DFT-r2SCAN predicts that CoIr24Mn3 (space group R-3m) has a ρ of 20.46 g/cm³, a formation energy ΔEcp relative to the most competing phases of 54 meV/atom, a crystal binding energy relative to isolated atoms of 6.69 eV per atom and a DOS at the Fermi level of 0.82 per eV per atom. DFT-r2SCAN predicts that the (101) surface of MnAl2 (space group C2/c) has a WF of 4.3 eV. DFT-r2SCAN gives RhS4ScSr (space group P-1) a calculated Eg^dir of 1.67 eV. r²SCANh predicts that O4V3 (space group I4_1/amd) has an average volume per atom of 11 Å3/atom. r²SCAN+U gives Sr2Ti2AsF5 (space group P4/nmm) an average volume per atom of 17 Å3/atom. r²SCAN+U+rVV10 predicts that CoO7Ta2 (space group C2/c) has a maximum on-site magnetic moment of 2.14 μ_B, a μ0M of 0.00 T and an energetic preference for ferromagnetism over the lowest-lying alternative ordering of -7 meV per magnetic atom. DFT-HSE06 gives RbAg(NO3)F (space group Pnn2) a calculated bandgap of 3.6 eV. r²SCAN+rVV10 gives ordered MgSb0.75As1.25 (space group Cm) a calculated bandgap of 0.0 eV. DFT-r2SCAN predicts that Cr3H12K2Li (space group Pmna) has a ΔEf of -0.2 eV per atom. DFT-PBEsol predicts that the (131) surface of LaNi2Rh5B2 (space group Cmmm) has a surface formation energy of 1.9 J m-2. r²SCAN+rVV10 gives AuLaS (space group Pnma) a magnetic moment of 0.0 μ_B/atom. DFT-r2SCAN predicts that Bi2O3 (space group Cm) has a magnetic moment of 0.0 μ_B/atom. r²SCAN+D4 gives VZn2 (21-30) (space group P6/mmm) a WF of 4.6 eV. DFT-PBEsol gives Ga3MoZr (space group C2/c) a calculated bandgap of 0.0 eV. DFT-HSE06 gives Al4B2O16TaV3 (space group P2/m) a calculated bandgap of 2.8 eV. the learned potential PET-MAD, at its own relaxed structure and not DFT's predicts that O4Sc2Sr (space group Pmmn) has an equilibrium volume predicted by a machine-learned interatomic potential of 14.41 Å3/atom, a formation energy from a machine learning potential at its own optimized geometries of -3.620 eV per atom and a machine-learned force field energy above the hull of competing phases at MLFF-optimised geometries of 46 meV/atom.